Simulation summary

| compound | space group | case | functional | surface energy [J/m2] |
|---|---|---|---|---|
| NiAl4 intermetallic | I4/mmm | (110) surface, thickness t = 7.8 Å | SOGGA | 1.59 |